DFT results

According to GGA-PBEsol, a (110) slab of Ca1 Ga2 Mg1 in No. 225 (t_film = 7.3 Å) has a work function of 3.7 eV.
According to SCAN, a neutral missing titanium atom (site 1 of 2) in Si8 Ti3 W1 in No. 21 (24-atom supercell, elemental reference states) (remark: doubtful: it includes the strain energy of another functional's geometry) has a defect formation energy of 3.5 eV.
At the GGA-PBEsol level, a (100) slab of Co1 Ge2 Hf3 in No. 62 (t_film = 10.5 Å) shows a work function of 4.2 eV.
At the r2SCAN+rVV10 level, a (010) slab of Cr1 V1 in No. 65 (t_film = 4.1 Å) shows a work function of 4.9 eV.
According to SevenNet-0 (machine-learned potential), a (11-20) slab of Ag2 Al4 Ga1 in No. 166 (t_film = 7.5 Å) has a surface energy of 0.7 J/m².
At the rev-vdW-DF2 level, a (100) slab of Br4 Cs2 I2 Tc1 in No. 139 (t_film = 3.9 Å) (remark: doubtful: it includes the strain energy of another functional's geometry) shows a surface energy of 0.2 J/m².
At the HISS level, a neutral Te vacancy (next to 4 Sc) in CsSc3Cu2Te6 in C2/m (36-atom cell) shows a net spin moment of the cell of 2 μB and a largest spin moment on one atom of 0.169 μB.
At the LDA level, Ir1 Mo2 Pt5 in No. 38 (remark: doubtful: it includes the strain energy of another functional's geometry) shows an energy of mixing from MoIr3 and MoPt3 in the P63/mmc structure of 33.50 meV/atom.
At the r²SCAN level, a (001) slab of Li1 Lu1 S2 in No. 141 (t_film = 8.1 Å) shows an electron affinity of 3.0 eV.
According to LDA, a (10-10) slab of Al1 Pt1 U1 in No. 189 (t_film = 5.9 Å) has a density of states within about 0.2 eV of the Fermi level of 3.006 states/eV per atom, a spin polarisation near the Fermi level of 66.99 % and a largest spin moment on one atom of 2.246 μB.
According to r²SCAN, an iron substitutional on niobium in lithium niobite (LiNbO2) (1 out of 8) has a net spin moment of the cell of 3 μB and a largest spin moment on one atom of 3.278 μB.
According to BLYP+D3, a (100) slab of Hg1 Se2 Zn1 in No. 33 (t_film = 7.2 Å) has an ionization potential of 5.4 eV.
According to MS-PBEl, a zinc substitutional on aluminum (site 2 of 3) in Al5 P1 Ru6 in No. 12 (1 out of 10) (remark: doubtful: it includes the strain energy of another functional's geometry) has a substitution energy of 1.8 eV.
At the HSE level, the (110) surface of CaMgAuIn in C2/m (8.2 Å film) (remark: doubtful: it includes the strain energy of another functional's geometry) shows a surface energy of 0.9 J/m².
At the r²SCAN level, a tin substitutional on gallium (site 1 of 3) in Cu3 Ga4 In1 Y2 in No. 21 (1 out of 12) shows a density of states within about 0.4 eV of the Fermi level of 0.320 states/eV per atom.
At the GGA-PBEsol level, a gallium substitutional on aluminum (site 2 of 2) in Al3 La1 O12 Sr3 Ta1 in No. 38 (1 out of 6) shows a density of states within about 0.4 eV of the Fermi level of 0.448 states/eV per atom.